First-principles data

Ag2SnTe3 [Cmc21], (100) surface, 20.2 Å film / DFT-HSE06 / calculated bandgap energy: 0.96 eV [observed: bulk Ag2SnTe3 (phase not stated): band gap 0.08 eV (thermal gap, transport)]
Cd3SSe2 [P31m], Te substituting for Se (site 2 of 2), 1 in 12 / PET-OMat-S (machine-learned potential) / substitution energy E$_{sub}$: 0.39 eV
NiAs-type AlAs [P63/mmc], Si substituting for As, 1 in 36 / DFT-HSE06 (remark: doubtful: it includes the strain energy of another functional's geometry) / substitution energy E$_{sub}$: 1.66 eV
disodium cyanamide [C2/m], (100)-oriented surface, 14.2 Å thick layer / SOGGA / E$_{vac}$ − E$_{VBM}$: 3.99 eV
Ba$_2$NiF$_6$ [P$\bar{3}$m1] / rev-vdW-DF2+SOC / maximum local spin moment: 1.653 μ_B / largest absolute orbital contribution to an atom's magnetic moment: 0.150 μ_B [observed: Ba2NiF6 (tetragonal, I4/mmm): ordered moment 1.9 μB (for Ni, 4.2 K)]
ordered Cd$_{0.75}$Hg$_{0.25}$Te [Pmm2], neutral Cd$_\text{Hg}$ center, 32-atom supercell / DFT-HSE06 / average outward displacement of the defect's nearest neighbors: -0.002 Å / maximum host-atom displacement Δr$_{max}$: 0.003 Å
Heusler ScPd$_2$Al [Fm$\bar{3}$m], (110)-oriented surface, 11.1 Å thick layer / vdW-DF-cx / DOS within ~0.2 eV of E$_F$: 0.597 states/eV per atom
TaTe4I [P-1], sheet, 2 layers / TASK / E$_{vac}$ − E$_{VBM}$: 5.16 eV